Computed values

Compound & Space group & Case & Method & Remark & Result \\
\hline
Ga$_{8}$PAs$_{6}$Sb & Pm & neutral P-on-Ga antisite (P$_{\mathrm{Ga}}$) (site 7 of 8), supercell size: 32 atoms, reference: pure elements & PBEsol & doubtful & ΔE$_{f}$ 2.03 eV \\
ScAl2Si2 & P-3m1 & - & r2SCAN & - & unit-cell edge length a 4.118 angstrom; c 6.279 angstrom; density 2.792 g/cm3; mean nearest-neighbour distance 2.542 angstrom; shortest interatomic distance 2.468 angstrom \\